DFT results

We ran r²SCAN on a two-dimensional crystal of Au3Ga3Se4Te2 and found that its mean NN distance is 2.468 Å, its distance between the outermost atomic planes is 6.465 Å, its lattice parameter a is 3.814 Å, its length of lattice vector b is 20.93 Å and its average of the 4 shortest interatomic distances from the Au site is 2.780 Å.

We ran r²SCAN on AgCuIn2 (P-6m2) (fixed PdCuIn2 cell) and found that its mean NN distance is 2.721 Å and its average of the 12 shortest interatomic distances from the Ag site is 3.017 Å.

When Ag2YGaGeO6 (C2) (fixed Ag2InGaGeO6 cell) is calculated with r²SCAN, the mean NN distance is 1.973 Å and the average of the 6 shortest interatomic distances from the Y site is 2.230 Å.

We ran r²SCAN on ZrZn2Ga (P63/mmc) (on the lattice of ZrCu2Ga) and found that its mean NN distance is 2.568 Å and its average of the 11 shortest interatomic distances from the Zn site is 2.679 Å.

When TaMo2W3Al2 (C2) (-1.5% biaxial strain in the (001) plane, other dimensions held) is calculated with r²SCAN, the mean NN distance is 2.542 Å, the minimum distance from Mo to its nearest neighbors is 2.456 Å and the longest Mo bond length in the first coordination shell is 3.062 Å.

We ran r2SCAN+D3(BJ) on TaPtS4 (P2/m) (fixed TaPtSe4 cell) and found that its mean NN distance is 2.449 Å and its average of the 3 shortest interatomic distances from the S site is 2.470 Å.

When Sc3Ti3Rh4In6 (Amm2) (fixed Hf3Sc3Rh4In6 cell) is calculated with r²SCAN, the mean NN distance is 2.795 Å and the average of the 12 shortest interatomic distances from the Ti site is 3.030 Å.

When α-tin(II) selenide (shear strain of +3.6% between the [100] and [010] directions) is calculated with r2SCAN+rVV10, the mean NN distance is 2.754 Å, the minimum distance from Se to its nearest neighbors is 2.754 Å and the longest Se bond length in the first coordination shell is 2.777 Å.

We ran r2SCAN+rVV10 on ordered Sn0.5Ge0.5O (Pc) (under biaxial strain of +1% in the (010) plane, other dimensions fixed) and found that its mean NN distance is 1.963 Å, its minimum distance from Ge to its nearest neighbors is 1.888 Å and its longest Ge bond length in the first coordination shell is 1.938 Å.

When Au3AgPb4 (R3) (fixed Au3AgSn4 cell) is calculated with PBEsol, the mean NN distance is 2.835 Å and the avg. 1NN shell distance (Pb site) is 2.956 Å.

We ran r²SCAN on Ta3RhFe2Al3 (P-62m) (fixed Hf3RhFe2Al3 cell) and found that its mean NN distance is 2.595 Å and its average of the 11 shortest interatomic distances from the Ta site is 2.850 Å.

We ran r²SCAN on NiPtAl2 (P4/mmm) (shear strain of +3% between the [100] and [001] directions) and found that its mean NN distance is 2.547 Å, its minimum distance from Ni to its nearest neighbors is 2.547 Å and its longest Ni bond length in the first coordination shell is 3.203 Å.

We ran r²SCAN on Ga2Al2NAs3 (P-4m2) (fixed In2Al2NAs3 cell) and found that its mean NN distance is 2.400 Å and its average of the 2 shortest interatomic distances from the Ga site is 2.228 Å.

We ran HSE06 on Li2Ge2S3 (C2/m) (fixed Li2Ge2Se3 cell) and found that its mean NN distance is 2.358 Å and its average of the 6 shortest interatomic distances from the S site is 2.674 Å.

When Fe5RuPd4 (Cmmm) (under biaxial strain of -3% in the (100) plane, other dimensions fixed) is calculated with PBEsol, the mean NN distance is 2.532 Å, the minimum distance from Fe to its nearest neighbors is 2.500 Å and the longest Fe bond length in the first coordination shell is 2.660 Å.

We ran PBEsol on Fe4Pt3Ni2 (C2/m) (on the lattice of Fe4Pt3Pd2) and found that its mean NN distance is 2.602 Å and its average of the 12 shortest interatomic distances from the Ni site is 2.673 Å.

When BaCa2Zn11 (Immm) (shear strain of +2.25% between the [001] and [100] directions) is calculated with r²SCAN, the mean NN distance is 2.704 Å, the minimum distance from Zn to its nearest neighbors is 2.563 Å and the longest Zn bond length in the first coordination shell is 3.139 Å.

We ran r²SCAN on LaZnAl (P63mc) (shear strain of +2.25% between the [11-20] and [1-100] directions) and found that its mean NN distance is 2.826 Å, its minimum distance from Zn to its nearest neighbors is 2.677 Å and its longest Zn bond length in the first coordination shell is 2.742 Å.

We ran PBEsol on TaMnIr2 (P4/mmm) (spin spiral with a rotation angle of 120°) and found that its mean NN distance is 2.701 Å.

We ran PBEsol on EuCo4P3 (P4/mmm) (under biaxial strain of +2% in the (001) plane, other dimensions fixed) and found that its mean NN distance is 2.302 Å, its minimum distance from Co to its nearest neighbors is 2.185 Å and its longest Co bond length in the first coordination shell is 2.256 Å.

We ran PBEsol on CoNi4Ru2Si4 (P3m1) (on the lattice of CoNi4Ru2Ge4) and found that its mean NN distance is 2.408 Å and its avg. 1NN shell distance (Si site) is 2.539 Å.

When purple gold (AuAl2) (ε = +2% along [110], all other strain components zero) is calculated with r²SCAN, the mean NN distance is 2.612 Å, the minimum distance from Al to its nearest neighbors is 2.612 Å and the longest Al bond length in the first coordination shell is 2.624 Å.

We ran HSE06+D3 on WSSe (P3m1) (under biaxial strain of +1.5% in the (0001) plane, other dimensions fixed) and found that its mean NN distance is 2.458 Å, its minimum distance from S to its nearest neighbors is 2.409 Å and its longest S bond length in the first coordination shell is 2.416 Å.

We ran PBEsol on ReCo3 (P63/mmc) (fixed ReIr3 cell) and found that its mean NN distance is 2.585 Å and its average of the 12 shortest interatomic distances from the Co site is 2.723 Å.

We ran PBEsol on MgZr2Pt9 (P4/mmm) (on the lattice of MgTi2Pt9) and found that its mean NN distance is 2.741 Å and its average of the 12 shortest interatomic distances from the Zr site is 2.767 Å.

When Hf2TiN (Cmmm) (fixed Hf2ZrN cell) is calculated with r²SCAN, the mean NN distance is 2.231 Å and the average of the 2 shortest interatomic distances from the Ti site is 2.430 Å.

When HfNb3Si2C6 (P3m1) (fixed HfTi3Si2C6 cell) is calculated with r²SCAN, the mean NN distance is 1.961 Å and the average of the 4 shortest interatomic distances from the Nb site is 2.047 Å.

We ran HSE06 on CdIn4P4S (R3m) (+2% biaxial strain in the (0001) plane, other dimensions held) and found that its mean NN distance is 2.563 Å, its minimum distance from In to its nearest neighbors is 2.518 Å and its longest In bond length in the first coordination shell is 2.596 Å.

When hexagonal Sb2Te (P-3m1) (shear strain of +3% between the [11-20] and [1-100] directions) is calculated with r2SCAN+D3(BJ), the mean NN distance is 2.964 Å, the minimum distance from Te to its nearest neighbors is 2.985 Å and the longest Te bond length in the first coordination shell is 3.175 Å.

When TiRu (Pm-3m) (fixed TiCo cell) is calculated with PBEsol, the mean NN distance is 2.545 Å and the average of the 8 shortest interatomic distances from the Ru site is 2.545 Å.

When C20H20F6O4PS12 (P-1) (ε = +1.5% along [010], all other strain components zero) is calculated with r2SCAN+D3(BJ), the mean NN distance is 1.326 Å, the minimum distance from H to its nearest neighbors is 1.085 Å and the longest H bond length in the first coordination shell is 1.097 Å.

We ran rev-vdW-DF2 on Ti2VS3Se3 (Cm) (on the lattice of Mo2VS3Se3) and found that its mean NN distance is 2.413 Å and its average of the 6 shortest interatomic distances from the Ti site is 2.490 Å.